Calculated properties

Task: estimate the DFT (r2SCAN) result for the neutral O vacancy (site 1 of 3) in VKS2O8 (C2/m) (36-atom supercell).
Answer: mean radial shift ⟨Δr⟩ of the defect's first neighbours (negative if inward) -0.236 Å and maximum displacement of a host atom from its unrelaxed position 0.256 Å

Q: What does DFT (r2SCAN) give for a substitutional Sn impurity at the In site (site 4 of 6) in indium aluminum antimonide In6AlSb7 (Cm) (1 out of 18) (remark: doubtful)?
A: The ΔE_sub is 1.05 eV.

Task: estimate the hybrid DFT (HSE06) result for the (001) surface plane of PdAu2Al6 intermetallic (Immm) (d_slab = 19.0 Å).
Answer: density of states within about 0.2 eV of the Fermi energy 0.364 states/eV per atom

Task: estimate the DFT (r2SCAN) result for Pb substituting for Sb (site 4 of 5) in BeSb2 (C2/c) (2.08% Pb).
Answer: length of lattice vector a 11.91 Å, lattice parameter b 11.93 Å, lattice constant c 9.331 Å, average nearest-neighbor distance at the 2-coordinate dopant site 2.455 Å and relative change in volume per atom 0.099 %

Q: What does HSE12 give for alpha-Gd2S3 (001) (d_slab = 15.1 Å)?
A: The largest atomic spin magnetic moment is 7.027 Bohr magnetons.

Task: estimate the DFT (PBEsol) result for Ti10Ga6C (P-31m).
Answer: E_f -0.57 eV atom⁻¹

Task: estimate the hybrid DFT (HSE06) result for the (010) surface of La2NiAgZn (P21/m) (9.0 Å film).
Answer: work function 3.12 eV

Q: What does HSE06+D3(BJ) give for a substitutional Sb impurity at the Si site in orthorhombic SiS2 (1 out of 12)?
A: The computed maximum gap around the Fermi energy is 1.886 eV, the computed HOMO-LUMO gap is 1.225 eV, the total magnetization of the cell is 1 Bohr magnetons and the largest atomic spin magnetic moment is 0.214 Bohr magnetons.

Task: estimate the DFT (r2SCAN) result for a substitutional Tl impurity at the Al site in niobium aluminum carbide Nb3Al2C (P4132) (1 out of 8).
Answer: length of lattice vector a 7.124 Å, average nearest-neighbor distance at the 12-coordinate dopant site 2.941 Å and relative change in volume per atom 1.386 %

Q: What does hybrid DFT (HSE06) give for ordered Ba0.5Sr0.5F (11-20) (R-3m) (d_slab = 6.6 Å)?
A: The work function is 2.09 eV.

Task: estimate the DFT (r2SCAN) result for a neutral Zn vacancy in Mg5ZnIn2 (C2/m) (32-atom cell).
Answer: mean radial shift ⟨Δr⟩ of the defect's first neighbours (negative if inward) 0.045 Å and maximum displacement of a host atom from its unrelaxed position 0.188 Å

Q: What does SevenNet-l3i5 (machine-learned potential) give for Cd substituting for Sn in Y6CoSn2 (P31m) (1 in 6)?
A: The ΔE_sub is 1.18 eV.

Q: What does DFT (LDA) give for the neutral Li vacancy in a sheet of lithium tin bromide LiSnBr3 (20-atom cell, μi = μi(pure element)) (remark: doubtful: it includes the strain energy of another functional's geometry)?
A: The E_form is 3.33 eV.

Task: estimate the DFT (r2SCAN) result for the neutral Ge vacancy in MnCu2GeS4 (Pmn21) (32-atom cell, μi = μi(pure element)).
Answer: E_form 2.95 eV

Q: What does DFT (r2SCAN) give for the (111) surface plane of titanium tin oxide Ti6Sn2O (Fm-3m) (d_slab = 9.5 Å)?
A: The work function is 4.27 eV.

Q: What does HSE12 give for NiSrS2O (Cmcm)?
A: The computed band gap is 0.00 eV.

Task: estimate the DFT (PBEsol) result for the (110) surface of rutile MoO2 (P42/mnm) (9.8 Å film) (remark: doubtful).
Answer: surface energy σ 0.98 J m-2

Task: estimate the DFT (r2SCAN) result for a substitutional Ca impurity at the Nb site (3-fold site) in barium niobium oxide Ba5Nb4O15 (P-3m1) (1 out of 4).
Answer: total magnetization of the cell 3 Bohr magnetons and largest atomic spin magnetic moment 0.957 Bohr magnetons

Task: estimate the BEEF-vdW result for the scandium cadmium nitride Sc26CdN27 (Fm-3m).
Answer: density of states within about 0.4 eV of the Fermi energy 0.138 states/eV per atom

Task: estimate the PET-MAD-S 1.6 (machine-learned potential) result for MgRb2Cl2Br2 (I4/mmm).
Answer: frequency of the lowest Γ-point optical mode (negative values denote imaginary frequencies) 50.29 cm-1

Q: What does hybrid DFT (HSE06) give for Al2SiS (I-42d)?
A: The Voigt–Reuss–Hill shear modulus is 38.10 GPa, the E_VRH is 97.04 GPa, the elastic constant C11 is 102.9 GPa, the elastic constant C12 is 58.44 GPa, the elastic constant C13 is 52.10 GPa and the elastic constant C33 is 111.3 GPa.

Q: What does hybrid DFT (HSE06) give for neutral antisite Al on the Sc sublattice (site 1 of 2) in scandium indium aluminum nitride Sc2In3AlN6 (Cm) (24-atom supercell)?
A: The computed maximum gap around the Fermi energy is 2.357 eV and the computed HOMO-LUMO gap is 2.357 eV.

Task: estimate the DFT (PBEsol) result for Co3PtCu8Al2 intermetallic (Pm).
Answer: density of states within about 0.4 eV of the Fermi energy 0.602 states/eV per atom, spin polarisation of the electronic states near the Fermi level -40.02 %, largest atomic spin magnetic moment 1.668 Bohr magnetons and ΔH_mix relative to Pt2Cu4Al (R3m) and Co2Cu4Al (R3m) 7.331 meV/atom

Q: What does DFT (PBEsol) give for a (100) surface slab of yttrium iron germanide YFe4Ge2 (approximately 7 Å thick, with Si on the outermost Ge sites)?
A: The work function is 4.65 eV.